compound & symmetry & theory & remark & mean electron effective mass [m_e] \\
\hline
monoclinic RbTaSCl$_4$ & C2, monoclinic & r2SCAN+D3(BJ) & - & 1.64 \\
monoclinic InAl$_2$S$_3$ & C2/m, monoclinic & LDA & doubtful & 0.40 \\
tetragonal ordered ThNI$_{0.75}$Br$_{0.25}$ & I4mm, tetragonal & PBEsol & - & 0.73 \\
orthorhombic B$_5$N$_3$PAs & Imm2, orthorhombic & LDA & - & 0.33 \\